DFT results

At the r2SCAN+SOC level, ScAgSeTe (R$\bar{3}$m) (P = 1 GPa) shows a calculated smallest direct gap of 1.306 eV.

According to PET-OMat-S+D3(BJ) (machine-learned potential), CsZnAs (P$\bar{6}$m2) has a shear modulus (Hill average) of 19.09 GPa, a Young's modulus (Hill average) of 47.71 GPa, an elastic constant C11 of 80.24 GPa, an elastic constant C12 of 28.23 GPa, an elastic constant C13 of 9.65 GPa and an elastic constant C33 of 46.71 GPa.

According to HISS, Ga$_5$P$_3$Sb$_2$ (Imm2) has a calculated smallest direct gap of 1.272 eV.

According to DFT-LDA, K$_4$SiCN$_4$ (C2/m) has a calculated band gap of 1.15 eV.